Formula, Symmetry, Case, Theory, Result
MgRe2Al, P4mm, -, DFT (r2SCAN), density 11.57 g/cm³; energy above competing phases 124 meV/atom; cohesive energy 5.20 eV/atom; states at Fermi level 0.34 per eV per atom
Nb3W2Si3C, P63/mcm, -, r2SCAN+rVV10, density 9.81 g/cm³; cohesive energy 7.13 eV/atom; states at Fermi level 0.536 per eV per atom
monoclinic AlMg₃CuTe₅, "P2₁, monoclinic", -, r2SCAN+rVV10, density 4.32 g/cm³; energy above competing phases 26 meV/atom; cohesive energy 3.33 eV/atom
Si7C5, Pmc21, -, hybrid DFT (HSE06), density 3.10 g/cm³; energy above competing phases 184 meV/atom
monoclinic Na₅SiO₃N, "P2₁/m, monoclinic", -, DFT (r2SCAN), density 2.69 g/cm³; energy above competing phases 45 meV/atom; cohesive energy 3.94 eV/atom
NiSn3V16O48, P1, -, DFT (r2SCAN), density 3.40 g/cm³; energy above competing phases 57 meV/atom; cohesive energy 5.56 eV/atom
triclinic Sr₈Ca₈Y₇Ru₈O₄₈B, "P1, triclinic", -, DFT (r2SCAN), density 5.10 g/cm³; energy above competing phases 39 meV/atom; cohesive energy 5.83 eV/atom
monoclinic CsSe₃S₃, "C2/c, monoclinic", -, r2SCAN+rVV10, density 3.56 g/cm³; energy above competing phases 40 meV/atom; cohesive energy 2.94 eV/atom
tetragonal GaCuBa, "P4/nmm, tetragonal", -, DFT (r2SCAN), density 5.05 g/cm³; cohesive energy 3.20 eV/atom
Zr2In5Te2, I4/mmm, no spin, r2SCAN+rVV10, density 7.41 g/cm³; cohesive energy 3.74 eV/atom; states at Fermi level 0.356 per eV per atom
rhombohedral Rh₃Ga₅GeO₁₄, "R3, rhombohedral", -, DFT (r2SCAN), density 6.40 g/cm³; energy above competing phases 67 meV/atom; cohesive energy 4.83 eV/atom
tetragonal MgGeSb₂, "I-42d, tetragonal", -, r2SCAN+rVV10, density 4.55 g/cm³; energy above competing phases 94 meV/atom; cohesive energy 2.98 eV/atom
ZnGa35N36, P3m1, -, DFT (r2SCAN), density 6.10 g/cm³; cohesive energy 4.41 eV/atom; states at Fermi level 0.139 per eV per atom
ZrW2O6, P21/c, -, DFT (r2SCAN), density 8.76 g/cm³; energy above competing phases 42 meV/atom; cohesive energy 6.90 eV/atom; states at Fermi level 0.11 per eV per atom
tetragonal PtCaAs, "I4₁md, tetragonal", -, DFT (r2SCAN), density 8.08 g/cm³; energy above competing phases -73 meV/atom; cohesive energy 4.70 eV/atom; states at Fermi level 0.30 per eV per atom
trigonal Mn₃Si₂O₂₅P₆, "P-31c, trigonal", -, r2SCAN+U, density 2.93 g/cm³; energy above competing phases 1 meV/atom